DFT results

formula; space group; system; functional; work function φ [eV]
HfWS4(001) slab; P2_1; 11.7 Å slab; PBEsol; 4.74